Simulation summary

## the reaction Ti(N(CH3)2)3(Cp)* → Ti(N(CH3)2)2(Cp)* + N(CH3)2* on Si-terminated C49-TiSi2(021) (axes a < c < b)
optB88-vdW//rev-vdW-DF2 results
remark: this method puts whole depositions too far uphill
surface reaction energy ΔE, each adsorbate in its own cell: -1.37 eV